DFT results

Cr₅O₈ in C2/m, #12 by r2SCAN+U -> mean Bader basin volume (Cr) 7.4 Å³, mean Bader basin volume (O) 11.3 Å³
CoSiZr₄ in I422, #97 by DFT (r2SCAN) -> mean Bader basin volume (Zr) 18.3 Å³, mean Bader basin volume (Co) 19.1 Å³, mean Bader basin volume (Si) 22.1 Å³
FeS₅Ta₂ in Cmcm, #63 by r2SCAN+rVV10 -> mean Bader basin volume (Fe) 11.2 Å³, mean Bader basin volume (Ta) 12.0 Å³, mean Bader basin volume (S) 24.5 Å³
ordered MoTe₁.₅S₀.₅ in P3m1, #156 by r2SCAN+rVV10 -> mean Bader basin volume (Mo) 15.2 Å³, mean Bader basin volume (Te) 29.0 Å³, mean Bader basin volume (S) 23.5 Å³
Sr3CuAu in C2/m by DFT (r2SCAN) -> mean Bader basin volume (Sr) 28.5 Å³, mean Bader basin volume (Cu) 33.6 Å³, mean Bader basin volume (Au) 49.8 Å³
Cs₃H₆Rh in Fm3̄m, #225 by DFT (r2SCAN) -> mean Bader basin volume (Cs) 36.2 Å³, mean Bader basin volume (Rh) 19.0 Å³, mean Bader basin volume (H) 10.2 Å³
Br₃GaRb in P2₁/c, #14 by r2SCAN+rVV10 -> mean Bader basin volume (Rb) 28.8 Å³, mean Bader basin volume (Ga) 16.0 Å³, mean Bader basin volume (Br) 42.4 Å³
Ca₂GaPt in R3m, #160 by r2SCAN+rVV10 -> mean Bader basin volume (Ca) 24.0 Å³, mean Bader basin volume (Pt) 40.5 Å³, mean Bader basin volume (Ga) 25.4 Å³
Ca₃Pt in Cmcm, #63 by r2SCAN+rVV10 -> mean Bader basin volume (Ca) 22.0 Å³, mean Bader basin volume (Pt) 54.9 Å³
N₂O₃Ti₃ in Cm, #8 by DFT (r2SCAN) -> mean Bader basin volume (Ti) 7.2 Å³, mean Bader basin volume (O) 13.8 Å³, mean Bader basin volume (N) 14.0 Å³
C8H4Cl12CuN6 in P-1 by r2SCAN+rVV10 -> mean Bader basin volume (Cu) 11.4 Å³, mean Bader basin volume (C) 5.9 Å³, mean Bader basin volume (N) 15.0 Å³, mean Bader basin volume (H) 3.9 Å³, mean Bader basin volume (Cl) 28.8 Å³
Ac₂NpO₅ in C2/c, #15 by r2SCAN+U -> mean Bader basin volume (Ac) 22.8 Å³, mean Bader basin volume (Np) 17.4 Å³, mean Bader basin volume (O) 15.9 Å³
BiCuO₈W₂ in P1̄, #2 by DFT (r2SCAN) -> mean Bader basin volume (Bi) 17.5 Å³, mean Bader basin volume (Cu) 14.2 Å³, mean Bader basin volume (W) 9.2 Å³, mean Bader basin volume (O) 13.7 Å³
Au₂Bi₂In in P6₃/mmc, #194 by r2SCAN+rVV10 -> mean Bader basin volume (Au) 24.7 Å³, mean Bader basin volume (In) 22.5 Å³, mean Bader basin volume (Bi) 28.5 Å³
Y6CoRh in Pmn21 by DFT (r2SCAN) -> mean Bader basin volume (Y) 23.6 Å³, mean Bader basin volume (Co) 34.8 Å³, mean Bader basin volume (Rh) 38.2 Å³
BaGeO₄Pb in P2₁2₁2₁, #19 by DFT (r2SCAN) -> mean Bader basin volume (Ba) 23.7 Å³, mean Bader basin volume (Pb) 26.2 Å³, mean Bader basin volume (Ge) 8.1 Å³, mean Bader basin volume (O) 16.1 Å³
Sb₂Sc₃ in Pnma, #62 by DFT (r2SCAN) -> mean Bader basin volume (Sc) 14.6 Å³, mean Bader basin volume (Sb) 39.7 Å³
As₃Sn in R3̄m, #166 by DFT (r2SCAN) -> mean Bader basin volume (Sn) 23.8 Å³, mean Bader basin volume (As) 24.6 Å³
Pt₄Si₃TaY₂ in P4̄m2, #115 by DFT (r2SCAN) -> mean Bader basin volume (Y) 14.8 Å³, mean Bader basin volume (Ta) 14.4 Å³, mean Bader basin volume (Pt) 24.0 Å³, mean Bader basin volume (Si) 13.0 Å³
Cu(NO3)2 in Pmn21 by DFT (r2SCAN) -> mean Bader basin volume (Cu) 10.2 Å³, mean Bader basin volume (N) 5.9 Å³, mean Bader basin volume (O) 14.5 Å³
C₂GaSbZr₄ in P6̄m2, #187 by DFT (r2SCAN) -> mean Bader basin volume (Zr) 14.0 Å³, mean Bader basin volume (Ga) 25.7 Å³, mean Bader basin volume (C) 15.0 Å³, mean Bader basin volume (Sb) 28.2 Å³
GaGePt₂Sr in P4/nmm, #129 by DFT (r2SCAN) -> mean Bader basin volume (Sr) 17.7 Å³, mean Bader basin volume (Pt) 25.0 Å³, mean Bader basin volume (Ga) 14.6 Å³, mean Bader basin volume (Ge) 16.6 Å³
Ag₃GaZn₁₂ in P4/mmm, #123 by DFT (r2SCAN) -> mean Bader basin volume (Ag) 17.8 Å³, mean Bader basin volume (Zn) 14.1 Å³, mean Bader basin volume (Ga) 16.5 Å³
Ge₆Mn₆Tm in P6/mmm, #191 by DFT (r2SCAN) -> mean Bader basin volume (Tm) 14.1 Å³, mean Bader basin volume (Mn) 11.7 Å³, mean Bader basin volume (Ge) 17.2 Å³
FeCo3Si4 in R3 by DFT (r2SCAN) -> mean Bader basin volume (Fe) 10.8 Å³, mean Bader basin volume (Co) 10.9 Å³, mean Bader basin volume (Si) 10.5 Å³
Co₅ScTi₄ in P4/mmm, #123 by DFT (r2SCAN) -> mean Bader basin volume (Sc) 10.7 Å³, mean Bader basin volume (Ti) 9.9 Å³, mean Bader basin volume (Co) 17.5 Å³
Bi₂LiO₆Tl in R3, #146 by DFT (r2SCAN) -> mean Bader basin volume (Li) 3.5 Å³, mean Bader basin volume (Tl) 16.4 Å³, mean Bader basin volume (Bi) 15.4 Å³, mean Bader basin volume (O) 14.7 Å³
GeO₇Ti₃ in P2₁/m, #11 by r2SCAN+U -> mean Bader basin volume (Ti) 6.9 Å³, mean Bader basin volume (Ge) 16.6 Å³, mean Bader basin volume (O) 13.2 Å³
PbMoP2O8 in C2/c by r2SCAN+U -> mean Bader basin volume (Pb) 23.2 Å³, mean Bader basin volume (Mo) 10.8 Å³, mean Bader basin volume (P) 2.8 Å³, mean Bader basin volume (O) 15.4 Å³
Ca₄Rh in Cmce, #64 by r2SCAN+rVV10 -> mean Bader basin volume (Ca) 27.9 Å³, mean Bader basin volume (Rh) 64.0 Å³
CuHfRbS₂Te in Cmcm, #63 by r2SCAN+rVV10 -> mean Bader basin volume (Rb) 28.3 Å³, mean Bader basin volume (Cu) 13.5 Å³, mean Bader basin volume (Hf) 13.2 Å³, mean Bader basin volume (Te) 37.4 Å³, mean Bader basin volume (S) 30.4 Å³
B₂CoFe₄Si in I4/mcm, #140 by DFT (r2SCAN) -> mean Bader basin volume (Fe) 10.0 Å³, mean Bader basin volume (Co) 9.4 Å³, mean Bader basin volume (Si) 12.2 Å³, mean Bader basin volume (B) 7.9 Å³